Calculated properties

Formula; Space group; Case; Method; Remark; N(E) within ~0.4 eV of E_F [states/eV per atom]
monoclinic Au3GaAl2; #11; Al_i^×, 24 atoms per supercell; HSE06; -; 0.188
rhombohedral CaPd4In2Sn; #166; Ge_Sn, 14.3% Ge doping; r²SCAN+D3(BJ)-ATM; -; 0.313
rhombohedral V2NbTa2C5; #166; -; PBEsol; -; 0.415
triclinic Re3P4; #2; -; SOGGA; -; 0.399
6R-tantalum diselenide; #160; -; HSE06+D3(BJ); -; 0.438
cubic Au7Zn; #225; Ag_Zn, substituted fraction x = 1/4; PBEsol; -; 0.304
tetragonal Co2HfSi2; #139; Rh_Si, substituted fraction x = 1/10; HSE06; -; 0.324
CoSn4; Ccce; -; PBEsol; doubtful; 0.449
Ni5SnGe; P4/mmm; -; PBEsol; doubtful: the average over energy may be far from the value at the Fermi level itself, and can even change the other way; 0.463
La3InC; Pm-3m; -; LDA; -; 0.782
monoclinic Ag2BrCl3; #6; -; rev-vdW-DF2; -; 0.637
TaNbInC; P-6m2; neutral Ta interstitial, 32-atom cell; r²SCAN; -; 0.399